Calculated properties

Within r2SCAN meta-GGA, Ce₃AlN [Pm3̄m] is found to have a density of states within about 0.4 eV of the Fermi level of 1.476 states/eV per atom, a spin polarisation near the Fermi level of 55.65 % and a largest spin moment on one atom of 0.780 μB. Within HSE06+D3(BJ), a S substitutional on Se (next to 2 Ti and 1 Zr) in ZrTiSe₄ [P2/m] (1 in 16) is found to have a density of states within about 0.4 eV of the Fermi level of 0.080 states/eV per atom. Within vdW-DF2, scandium digermanide [Fddd] is found to have a density of states within about 0.4 eV of the Fermi level of 0.444 states/eV per atom. A neutral S-on-Pt antisite (next to 4 Se and 2 Te) in Pt4SSe5Te2 [Pm] (24-atom cell) was studied in r²SCAN+D3(BJ), where its density of states within about 0.4 eV of the Fermi level equals 0.231 states/eV per atom. Within DFT (PBEsol), TiTa₃Co₇Cu [P3m1] is found to have a density of states within about 0.4 eV of the Fermi level of 1.335 states/eV per atom, a spin polarisation near the Fermi level of -8.75 % and a largest spin moment on one atom of 0.828 μB. AuZnPd₂In₂ [Cm] was studied in AM05, where its density of states within about 0.4 eV of the Fermi level equals 0.265 states/eV per atom. Sb substituting for Ag (site 2 of 2) in AuAg2GeSe4 [I-4] (1 in 8) was studied in AM05, where its density of states within about 0.4 eV of the Fermi level equals 0.441 states/eV per atom. MnPd₁₀ [C2/m] was studied in AM05, where its density of states within about 0.4 eV of the Fermi level equals 1.470 states/eV per atom, its spin polarisation near the Fermi level equals 7.27 % and its largest spin moment on one atom equals 4.014 μB. Within r²SCAN+rVV10, MnFe₂Ni [P6̄m2] is found to have a density of states within about 0.4 eV of the Fermi level of 0.971 states/eV per atom, a spin polarisation near the Fermi level of -64.73 % and a largest spin moment on one atom of 3.499 μB. Within r2SCAN meta-GGA, a Ga substitutional on Al (8-fold site) in HfNi₄Al₃ [R3̄m] (1 in 12) is found to have a density of states within about 0.4 eV of the Fermi level of 0.510 states/eV per atom. Neutral interstitial H in CaAg₂IrF₈ [P2/m] (36-atom cell) was studied in DFT (PBEsol), where its density of states within about 0.4 eV of the Fermi level equals 0.467 states/eV per atom, its spin polarisation near the Fermi level equals -37.11 %, its net spin moment of the cell equals 3.043 μB and its largest spin moment on one atom equals 0.582 μB. A La substitutional on Ba (14-fold site) in Ba₃Ga₂Al₃ [P6₃/mmc] (1 in 12) was studied in MS0, where its density of states within about 0.4 eV of the Fermi level equals 0.395 states/eV per atom.